{"formula": "amorphous SiO₂ with a surface F coverage of 4.1 nm⁻²", "case": "etch step (*O)SiF3 + H2O(g) → *OH + SiF3(OH)(g) (H2O breaking the last Si-O back bond; once the site has reacted with 1 HF), scission of the 1.61 Å bond at the Si with starting bonds Si-F 1.56, 1.57, 1.57 Å and Si-O 1.61 Å, in-plane cell area 1.45 nm²", "xc": "HSE06-D3(BJ)//r²SCAN+rVV10", "remark": "not checked against measurements; one patch of a glass that a learned potential made; one site of one small amorphous model; the surface is metastable, as it has a lower form", "E_ads of the reactant (negative if bound) [eV]": -0.26, "ΔE (separated reactants → separated products) [eV]": 0.12, "ΔE_rxn (separated reactants → separated products, best site found) [eV]": 0.08, "E(adsorbed products) − E(separated reactants) [eV]": -0.54, "desorption energy of the gas-phase product [eV]": 0.66}
{"formula": "otherwise H-passivated Si(111) surface", "case": "reaction B2H6(g) → BH3* + BH3(g) (dissociative adsorption) at two neighbouring top atoms (bare Si and bare Si), 1.15 nm² surface cell", "xc": "rev-vdW-DF2//r²SCAN+rVV10", "remark": "not checked against measurements", "reactant adsorption energy (negative if bound) [eV]": -0.35, "ΔE_rxn from the separated reactants to the separated products [eV]": 0.58}